Calculations on one Ne atom in SnO2 (amorphous) (at one cell's bottleneck, in a ring of 4 Sn and 4 O atoms, centred 0.65 Å from the nearest atom of the undisturbed glass, closest contact Ne to O 2.18 Å) with transition-state theory on r²SCAN+rVV10 (remark: not checked against measurements; a learned potential made the glass; bonds of the glass change; uncertain by an order of magnitude or more; a real film may be far more permeable) yield a log_10 of the 25 °C dilute-gas permeability through that cell, expressed in mol s⁻¹ m⁻¹ Pa⁻¹ of -67.8, a log_10 of the 200 °C dilute-gas permeability through that cell, expressed in mol s⁻¹ m⁻¹ Pa⁻¹ of -48.0 and a log_10 of the 400 °C dilute-gas permeability through that cell, expressed in mol s⁻¹ m⁻¹ Pa⁻¹ of -37.9.